DFT results

Q: What does r²SCAN give for intermetallic DyCu₄Ag in F4̄3m, no. 216?
A: The plasma energy is 3.49 eV, the root mean square (RMS) electron velocity on the Fermi surface is 3.54 ×10⁵ m/s and the resistivity–mean free path product (ρλ) is 17.1 ×10⁻¹⁶ Ω m².